3-atom Bi cluster on the bare GaN(10$\bar{1}$0) surface, most stable horizontal arrangement by r²SCAN+rVV10 → minimum Bi-Bi interatomic distance in the cluster 3.02 angstrom, shortest distance to a surface N atom 2.23 angstrom, overall charge state of the cluster from Bader charge analysis 0.69 e, cluster net spin magnetic moment from Hirshfeld analysis 0.6 μ_B, binding energy of the cluster to the surface, relative to the free cluster in the same frozen geometry (positive if bound) 4.40 eV